rev-vdW-DF2//r2SCAN+rVV10 run on Cl₂/α-cristobalite SiO₂(101), surface groups: 2.4 OSiMe3 nm⁻² + 2.4 OH nm⁻², molecular adsorbate, areal density 0.61 nm⁻² (remark: not checked against measurements; distant slab atoms move, so it may depend on the cell's size; one of several forms of this termination; at best metastable, as a reacted form is lower in r2SCAN+rVV10) finished: E_ads (negative for stable adsorption) = -0.35 eV